{"formula": "CrInCl6", "sg": "C2", "xc": "derived from displacements and Berry phases for the dielectric response (r²SCAN)", "mean frequency of the polar vibrations [cm⁻¹]": 160}
{"formula": "CaLaFeMoO6", "sg": "Pc", "xc": "derived from displacements and Berry phases for the dielectric response (r²SCAN+U)", "mean frequency of the polar vibrations [cm⁻¹]": 197}